Simulation summary

Crystal	Space group	Method	Remark	Result
Hf₃Pd₂CuAl₃	No. 189	r2SCAN	-	bulk elastic modulus 149 GPa
CaPt₂GeSi	No. 129	r2SCAN	-	resistivity–mean free path product along the worst axis 73.0 ×10⁻¹⁶ Ω m²
SrLaPt2Ga2	P-3m1	r2SCAN	-	volume per atom 24 Å^3/atom
C₁₈H₃₀O₂	No. 2	r²SCAN + SOC	-	valence-band spin splitting Δv 0.00 meV; valence-band spin-splitting strength αv 0.00 eV Å; spin splitting of the conduction band 0.00 meV; conduction-band spin-splitting coefficient α 0.00 eV Å
Y₁₀Bi₃Sb₃	No. 189	r²SCAN+rVV10	-	G 39.6 GPa; Young modulus 99.6 GPa; Poisson ratio 0.26; D_calc 6.97 g/cm^3; bulk modulus 67.6 GPa; universal anisotropy index A^U 0.11
La₆Ag₂Zn	No. 164	r2SCAN	-	intraband plasma frequency 3.03 eV; root-mean-square Fermi velocity 3.42 ×10⁵ m/s; ρλ 19.7 ×10⁻¹⁶ Ω m²; ħω_p,min 2.77 eV; ħω_p (max) 3.16 eV; ρλ along the most favorable axis 18.1 ×10⁻¹⁶ Ω m²
Ta₂NbRh₃	No. 123	r2SCAN	metallic, and in good metals electrons carry most of the heat	Pugh's ratio B/G 2.90; longitudinal wave velocity 5.18 km s⁻¹; sound velocity vT (shear mode) 2.52 km s⁻¹; mean sound velocity vm 2.83 km s⁻¹; Debye temperature (ΘD) 337 K; κph,min 0.91 W m-1 K-1
MnRhAl₂	No. 123	r2SCAN	-	resistivity–mean free path product along the worst axis 16.7 ×10⁻¹⁶ Ω m²; charge-current spin polarization Pj 32 %
6H-B Ba₃NiSb₂O₉	-	r²SCAN+U	-	effective mass of electrons 0.35 m₀
CdS6I2	C2/m	r²SCAN+rVV10	-	in-plane electron effective mass 1.0 m₀; m*_DOS (electrons) 1.2 m₀; effective density of states in the conduction band at 300 K 3.3e+19 per cm³; splitting between the lowest and second-lowest conduction bands 0.61 eV; hole effective mass 3.7 m₀; hole mass mh along the layers 2.7 m₀
KPb₂PuBr₈	No. 10	r²SCAN+rVV10	-	first-neighbor distance r(Pu–Br) 2.87 Å; first-neighbor distance r(Pb–Br) 2.94 Å; first-neighbor distance r(K–Br) 3.16 Å
CsRbSiTeS₂	No. 12	r²SCAN+rVV10	-	m*_DOS (electrons) 1.2 m₀; effective density of states in the conduction band at 300 K 3.2e+19 per cm³; splitting between the lowest and second-lowest conduction bands 0.46 eV; hole effective mass 1.1 m₀; hole DOS effective mass 1.2 m₀; effective valence band density of states (300 K) 3.1e+19 per cm³
FeAl₂Se₄	No. 82	r2SCAN	-	bulk elastic modulus 42 GPa
Pb₄GaSb₃O₁₃	No. 160	r2SCAN	-	magnitude of the Sb quadrupole coupling constant 173 MHz; maximum antimony nuclear quadrupole resonance (NQR) frequency 51.8 MHz
Ca₁₁Mn₂N₁₀	No. 8	r2SCAN	-	Bader partial charge averaged over Ca sites 1.43 e; Bader partial charge averaged over Mn sites 0.95 e; Bader partial charge averaged over N sites -1.76 e
Tl₄NpO₅	No. 87	r2SCAN	-	in-plane electron effective mass m*ab 11 m₀; me* along c 1.6 m₀
SrAg₂PdCl₆	No. 1	r²SCAN+rVV10	-	E_form -1.3 eV atom⁻¹
NiMn₁₅O₃₂	No. 166	r²SCAN+U	-	Vzz at the Ni nucleus 2.08 ×10²¹ V/m²; quadrupole asymmetry parameter for nickel 0.00; magnitude of the Ni quadrupole coupling constant 8.15 MHz; maximum nickel nuclear quadrupole resonance (NQR) frequency 4.08 MHz
Sr₂AuIn₂	No. 38	r2SCAN	-	ε2 at 3 eV excluding the intraband (Drude) term 8.5; ε2 at 5 eV excluding the intraband (Drude) term 4.5
Sr₂Au₄Al₃Ge	No. 115	r2SCAN	-	absorption cross section per unit volume of a small sphere in water from 400 to 700 nm 26 μm²/μm³; absorption cross section per unit volume of a small sphere in water from 700 to 1350 nm 3.6 μm²/μm³
Mn₄Sb₃Te	No. 187	r2SCAN	-	resistivity–mean free path product along the worst axis 248 ×10⁻¹⁶ Ω m²
VCr₂Si₆	No. 21	r2SCAN	-	E_form -0.3 eV atom⁻¹
La2Pd3PtAl4	P-4m2	r2SCAN	-	ε′(633 nm) -7.4; imaginary part of the relative permittivity at 633 nm 13
tetragonal bismuth cobaltite	-	r2SCAN	-	mean Co spin magnetic moment including the spin polarization it induces 3.76 Bohr magnetons
RhPt₆Au	No. 12	r2SCAN	-	magnitude of the Rh spin magnetic moment with spin-orbit coupling 0.87 Bohr magnetons; magnitude of the Pt spin magnetic moment with spin-orbit coupling 0.23 Bohr magnetons; spin contribution to the total magnetic moment with SOC 2.21 μB per formula unit
Na₃CmI₆	No. 5	r²SCAN+rVV10	-	average volume of sodium atoms by Bader partitioning 10.0 Å³; average QTAIM atomic volume of Cm 21.5 Å³; average volume of iodine atoms by Bader partitioning 53.9 Å³
Au₂ZrTe₃	No. 12	r²SCAN+rVV10	-	electron occupation of the 5d subshell per gold atom 9.7; centre of gravity of the occupied Au 5d states with respect to the top of the valence band -4.57 eV; electron occupation of the 4d subshell per zirconium atom 2.9; centre of gravity of the occupied Zr 4d states with respect to the top of the valence band -2.85 eV; electron occupation of the 5s subshell per tellurium atom 1.8; centre of gravity of the occupied Te 5s states with respect to the top of the valence band -11.63 eV
CaYPdGa	No. 216	r2SCAN	-	Ca-3d N(EF) per eV per Ca atom 0.27; Y-4d N(EF) per eV per Y atom 0.68; Pd-4d N(EF) per eV per Pd atom 0.29; Ga-4s N(EF) per eV per Ga atom 0.019; Ga-4p N(EF) per eV per Ga atom 0.82
Ca₃Pd₃Cu₂	No. 63	r2SCAN	-	dip position in the reflection spectrum 400 nm; dip reflectivity R_dip 39 %
Sr₂Ac₃PaN₆	No. 12	r2SCAN	-	calculated Eg^dir (with SOC) 0.62 eV
Hf₄Mn₂In₅	No. 10	r2SCAN	-	DOS at the Fermi level 0.48 per eV per atom
tetracalcium phosphate (Ca₄O(PO₄)₂)	-	r2SCAN	-	effective mass of electrons 0.57 m₀